According to rev-vdW-DF2//r2SCAN+rVV10, the reaction Si2H6(g) → SiH3* + SiH3* (dissociative adsorption) at the two atoms of one dimer (bare Si and bare Si) on otherwise H-covered Si(001)-2×1 (2.36 nm² cell) (remark: not checked against measurements) has an adsorption energy before reaction (negative if bound) of -0.43 eV and a reaction energy (from the separated reactants to the product) of -2.51 eV.
At the ωB97M-V//r2SCAN+rVV10 with a CCSD(T) cluster correction level, the etch step (*O)SiF3 + H2O(g) → *OH + SiF3(OH)(g) (H2O breaking the last Si-O back bond; once the site has reacted with 2 HF) on α-cristobalite SiO₂(101) with 4.9 Q3 silanols per nm² (1.63 nm² surface cell) (remark: not checked against measurements) shows an adsorption energy before reaction (negative if bound) of -0.61 eV, a reaction energy (from the separated reactants to the separated products) of 0.24 eV, a reaction energy (from the separated reactants to the adsorbed products, before desorption) of -0.22 eV and a desorption energy of the gaseous product of 0.45 eV.